Simulation summary

Within PET-MAD-S 1.6+D3(BJ) (machine-learned potential), Sn2ZrHfS8 (C2/m) is found to have a mixing enthalpy with respect to Imma ZrSnS4 and Imma HfSnS4 of -1.031 meV atom⁻¹.